1. monoclinic FN₅Y₆ (C2/m): r²SCAN formation energy -2.11 eV/atom
2. tetragonal Pd₂PtZn (P4/mmm): r²SCAN formation energy -0.34 eV/atom
3. tetragonal BLa₂Pt₅ (I4mm): r²SCAN spectral reflectance R(λ) at 450 nm 43 %, spectral reflectance R(λ) at 550 nm 54 %, spectral reflectance R(λ) at 633 nm 54 %, spectral reflectance R(λ) at 650 nm 54 %
4. rhombohedral Ag₈Ga₆Sn (R-3): r²SCAN formation energy 0.09 eV/atom
5. triclinic LiNpO₆V (P-1): HSE06 calculated smallest direct band-gap energy E_g,dir 3.63 eV
6. cubic P₂SeSr₄ (Fd-3m): r2SCAN+rVV10 shifted to the HSE06 gap direct contribution to the absorption coefficient at 589 nm 0.31 per μm, limiting efficiency of a 0.5-micrometre-thick solar cell based on the direct absorption spectrum 9.5 %
7. tetragonal KNaCmTaO₅ (P4/nmm): r²SCAN hull distance 0.0 meV per atom, energy of cohesion 6.01 eV/atom, density 7.02 g/cm³, total magnetization 0.00 μB per formula unit, formation energy E_f calculated with spin–orbit coupling (SOC) -2.904 eV/atom
8. trigonal Cl₉Cs₃Hg₂Li (P-3m1): r2SCAN+rVV10 DOS(E_F) (with SOC) 0.53 per eV per atom